Simulation summary

Compound; Space group; Case; Functional; Remark; Result; measured
rock-salt gadolinium mononitride; -; -; DFT-PBEsol; -; "lattice constant a 4.924 Å; ρ 9.528 g/cm³; nearest-neighbor distance averaged over all atoms 2.462 Å; minimum nearest-neighbour distance 2.462 Å"; a = 4.99 Å (NaCl type), density 9.1 g/cm³ (cubic, 298 K)
SeTeTi; P3m1; -; PBE+D3(BJ); -; atomic volume 22.9 A^3/atom; -
Ti2Ni2SnSi; Pmn21; -; PET-OMat-S (machine-learned potential); -; "shear modulus (VRH average) 53.74 GPa; VRH-averaged elastic modulus E 142.7 GPa; maximum phonon frequency at Γ (simulation cell) 400.2 1/cm"; -
Al4AsP3; Pm; -; WC; -; "calculated largest eigenvalue gap in the neighborhood of the Fermi level 1.314 eV; calculated energy gap between occupied and unoccupied states 1.314 eV"; -
RhRu2; C2/c; (001) slab, 10.6 Å slab; DFT-r2SCAN; -; workfunction 5.14 eV; -
GeO4Si; Cc; -; HSE06@PBE; -; calculated band-gap energy 6.20 eV; -
Ge2PbSn; P3m1; (11-20) slab, 6.7 Å slab; PBE+D3(BJ); -; near-Fermi-level density of states (DOS, window half-width ≈ 0.2 eV) 0.498 states/eV per atom; -
C3Hf2Ti; P-3m1; N(i)^{0}, supercell size: 24 atoms; DFT-r2SCAN; -; maximum host-atom displacement Δr_max 0.201 Å; -
AuPtSn2; P-3m1; (11-20) slab, 6.4 Å slab; DFT-PBE; -; workfunction 4.31 eV; -
CoNiPd2; P2/m; -; DFT-PBEsol; -; "near-Fermi-level density of states (DOS, window half-width ≈ 0.4 eV) 1.320 states/eV per atom; spin polarization near the Fermi level -67.79 %; maximum site-projected spin moment 1.943 μ_B; E_mix (ref. CoPd and NiPd, both R-3m) 2.199 meV per atom"; -
As5GaIn4; Imm2; (010) slab, 10.8 Å slab; DFT-r2SCAN; -; γ_surf 0.59 J/m^2; -
C2MoSi; R3m; (11-20) slab, 6.2 Å slab; DFT-PBEsol; doubtful: it includes the strain energy of another functional's geometry; γ_surf 2.21 J/m^2; -